PET-MAD-S 1.6 (machine-learned potential) run on tetragonal Ga4Ca (100) in I4/mmm, tetragonal, t_film = 10.8 Å finished: surface energy per unit area = 0.75 J m-2
DFT-HSE06 run on cubic GaCuHf2 (110) in Fm-3m, cubic, t_film = 4.6 Å finished: computed E_g = 0.00 eV
r2SCAN+D3(BJ) run on hexagonal TaTe2 in P-6m2, hexagonal, 2D form, N = 2 layers finished: cleavage energy = 0.46 J m-2
DFT-r2SCAN run on orthorhombic Mg2SrO3 (100) in Immm, orthorhombic, t_film = 5.0 Å finished: surface energy per unit area = 1.65 J m-2
MS-PBEl run on MgAc2O4 in I4/mmm, neutral Ac vacancy, 35-atom cell finished: total spin magnetic moment of the cell = 3 Bohr magnetons, largest atomic spin magnetic moment = 0.279 Bohr magnetons
DFT-HSE06 run on tetragonal Al2ZnPtCa (100) in I4mm, tetragonal, t_film = 6.2 Å (remark: doubtful: it includes the strain energy of another functional's geometry) finished: surface energy per unit area = 1.14 J m-2
DFT-r2SCAN run on TaNb2W4Mo in Pmmm, neutral Ta vacancy, 32-atom cell finished: mean outward relaxation of the nearest neighbours around the defect = -0.071 Å, greatest distance moved by any host atom = 0.100 Å
r2SCAN-L run on orthorhombic Ru6NbTi5 in Immm, orthorhombic finished: computed E_g = 0.00 eV
r2SCAN+rVV10 run on hexagonal Sc5Te3 in P6_3/mcm, hexagonal, zirconium at the scandium position (Zr_{Sc}) (8-fold site), Zr doping level: 10% finished: near-Fermi-level density of states (DOS, window half-width ≈ 0.4 eV) = 0.754 states/eV per atom
DFT (LDA) run on Pb4SnS5 in I4/m (remark: doubtful: it includes the strain energy of another functional's geometry) finished: heat of formation = -0.60 eV/atom
DFT-PBEsol run on Ta2WO6 in P42/mnm, (001) surface, 16.9 Å film finished: near-Fermi-level density of states (DOS, window half-width ≈ 0.2 eV) = 0.600 states/eV per atom
DFT-r2SCAN run on orthorhombic ordered ZrS1.5Se0.5 in Pmn2_1, orthorhombic, 2D form, N = 4 layers (remark: doubtful) finished: conduction band minimum below the vacuum level = 5.45 eV
DFT-r2SCAN run on orthorhombic NiTiGe (010) in Pnma, orthorhombic, t_film = 5.6 Å finished: computed E_g = 0.00 eV
PET-OMAD-S (machine-learned potential) run on hexagonal Zn3PtY3Si2 in P-62m, hexagonal finished: heat of formation = -0.80 eV/atom
DFT-r2SCAN run on CrLaAs2, (11-20) surface slab, film thickness ~8 Å, plane indexed on the ordered lattice finished: net magnetization = 0.76 μ_B/atom
PET-OMat-S (machine-learned potential) run on tetragonal GaZn2Ca3 in P4/mmm, tetragonal (remark: without LO-TO splitting) finished: maximum zone-center phonon frequency (no LO-TO splitting) = 169 cm^-1
MGGAC run on GaInYLa, (110) surface slab, ≈8 Å thick, In → Pb substitution at the outermost In sites finished: near-Fermi-level density of states (DOS, window half-width ≈ 0.2 eV) = 0.645 states/eV per atom
DFT-r2SCAN run on CoNi2Al2, (10-11) film, about 9 Å thick (on the ordered crystal's own axes) finished: near-Fermi-level density of states (DOS, window half-width ≈ 0.2 eV) = 0.714 states/eV per atom, largest atomic spin magnetic moment = 1.070 Bohr magnetons
DFT-PBEsol run on orthorhombic IrFe5 (100) in Cmmm, orthorhombic, t_film = 6.1 Å finished: surface energy per unit area = 2.78 J m-2
DFT-PBEsol run on BaO in F-43m finished: lattice constant a = 5.895 Å, density = 4.972 g/cm³, mean NN distance = 2.553 Å, average nearest-neighbor distance around O (CN = 4) = 2.553 Å; vs experimental value: BaO (rock salt, Fm-3m): density = 5.992 g/cm³ (298 K, X-ray density)
DFT-HSE06 run on tetragonal GaZn7La2 in P-4m2, tetragonal, neutral vacancy on the zinc sublattice (V_{Zn}) (site 3 of 5), 30-atom cell, μ_i = μ_i(pure element) (remark: doubtful: it includes the strain energy of another functional's geometry) finished: ΔE_f = 0.90 eV
DFT-r2SCAN run on rhombohedral Ni2Co2Fe3 (11-20) in R3m, rhombohedral, t_film = 3.7 Å finished: work function φ = 4.00 eV
rVV10 run on trigonal PtSnZr2Se8 in P3m1, trigonal, arsenic at the selenium position (As_{Se}) (site 3 of 8), 1-in-32 replacement finished: near-Fermi-level density of states (DOS, window half-width ≈ 0.4 eV) = 0.190 states/eV per atom
DFT-r2SCAN run on triclinic Y6As2PTe3 in P-1, triclinic finished: near-Fermi-level density of states (DOS, window half-width ≈ 0.4 eV) = 0.342 states/eV per atom
DFT-HSE06 run on In5Al3P3As5 in Pm, neutral P vacancy (next to 1 Al and 3 In), 32-atom cell, from the pure elements (remark: doubtful: it includes the strain energy of another functional's geometry) finished: ΔE_f = 2.79 eV
MACE-MPA-0+D3(BJ) (machine-learned potential) run on trigonal ordered SnS1.6Se0.4 in P-3m1, trigonal, bromine at the sulfur position (Br_{S}) (site 3 of 4), 1-in-24 replacement finished: substitutional energy = -0.09 eV
DFT-PBEsol run on rhombohedral ordered Ba0.5Sr0.5Cl2 in R-3m, rhombohedral, oxygen at the chlorine position (O_{Cl}) (10-fold site), 1-in-16 replacement finished: total spin magnetic moment of the cell = 1 Bohr magnetons, largest atomic spin magnetic moment = 0.870 Bohr magnetons
PET-OMAD-S (machine-learned potential) run on tetragonal Al5Rh4Ru (101) in P4/mmm, tetragonal, t_film = 8.7 Å finished: surface energy per unit area = 2.76 J m-2
DFT-HSE06 run on monoclinic Cd3O2Cl2 (001) in P2_1/c, monoclinic, t_film = 11.9 Å finished: E_vac − E_VBM = 7.24 eV
MS1 run on orthorhombic LiO3 (100) in Imm2, orthorhombic, t_film = 6.8 Å finished: near-Fermi-level density of states (DOS, window half-width ≈ 0.2 eV) = 0.413 states/eV per atom
DFT-PBEsol run on tetragonal Ta2HfGe2 in P4/mbm, tetragonal finished: elastic modulus C33 = 292.9 GPa, elastic modulus C44 = 122.2 GPa, Poisson's ratio ν_H in the Hill approximation = 0.257, longitudinal wave velocity of the polycrystalline aggregate = 4.937 km/s, transverse wave speed c_T in a polycrystalline solid = 2.825 km/s, Θ_D (elastic) = 364.8 K
DFT-PBEsol run on rhombohedral Sc3La2 (11-20) in R-3m, rhombohedral, t_film = 6.8 Å finished: near-Fermi-level density of states (DOS, window half-width ≈ 0.2 eV) = 1.621 states/eV per atom